Calculated properties

As measured, MgSe (zinc blende, F-43m) has a band gap of 4.05 eV (300 K). We ran PBEsol on NaCl-type magnesium selenide and found that its computed Eg is 1.8 eV.
When a 2D slab of TiGeTe4 in Cmc2_1 (2 layers thick) is calculated with r²SCAN+D3(BJ), the ionization potential (IP) is 4.7 eV.
When K3NiO2(100) in P4_2/mnm (slab thickness = 9.0 Å) is calculated with r²SCAN+rVV10, the surface formation energy is 0.7 J m-2.
We ran r2SCAN on ordered Cs0.25K0.25Rb0.5CaAs in I4mm and found that its strong-absorption onset (α = 10 μm⁻¹) is 2.568 eV, its optical reflectance for 589 nm light is 24.21 %, its refractive index at 589 nm is 2.937, its 589 nm extinction coefficient is 0.039, its refractive index at 193 nm is 0.952 and its 193 nm extinction coefficient is 1.078.
When MnAu5Cu in P4/mmm is calculated with PBEsol+DMFT, the largest long-lived d-shell local moment in the paramagnetic state is 3.970 Bohr magnetons and the max. instantaneous d moment is 4.042 Bohr magnetons.
When Ru3CoAl4(100) in I4/mmm (slab thickness = 6.2 Å) is calculated with r2SCAN, the electron work function is 4.8 eV.
We ran LDA on PdAu2Zn6 in C2/m and found that its density of states within about 0.2 eV of the Fermi energy is 0.202 states/eV per atom.
When hexagonal palladium monotelluride is calculated with HSE12s, the density of states within about 0.2 eV of the Fermi energy is 0.414 states/eV per atom and the average Fermi velocity is 6.814 10⁵ m/s.
When Cd3Hg2SeTe4 in Cm is calculated with B1WC, the computed Eg is 0.5 eV.
We ran HSE06 on the (0001) surface of Bi2S3 in R-3c (6.2 Å film) and found that its mean nearest-neighbor separation is 2.625 Å, its z_max − z_min of the slab's atomic positions is 4.726 Å and its minimum interatomic distance is 2.570 Å.
When a neutral Sc-on-In antisite in Sc3Pt4In in R-3m (32-atom cell) is calculated with PBEsol, the density of states within about 0.4 eV of the Fermi energy is 0.529 states/eV per atom.
When ordered LaAl0.5Ga0.5 in Cmcm is calculated with r²SCAN+SOC, the cell volume per atom is 26 Å3/atom.
When Au4Cu4Sn(001) in I4/m (slab thickness = 8.7 Å) is calculated with vdW-DF2, the electron work function is 5.0 eV.
When the (110) surface of EuCrO4 in I41/amd (10.3 Å film) is calculated with r2SCAN, the max. atomic spin moment ms is 6.505 Bohr magnetons.
We ran SevenNet-l3i5 (machine-learned potential) on a neutral Hf-on-Y antisite (site 2 of 2) in Y2HfZrN4 in P2/m (32-atom cell, from the pure elements) and found that its ΔEf is 0.3 eV.
When a neutral vacancy on the Al sublattice (V_{Al}) in Ta2AlC MAX phase (32-atom simulation cell, with respect to the elemental phases) is calculated with revTPSS (remark: doubtful: it includes the strain energy of another functional's geometry), the ΔEf is 3.5 eV.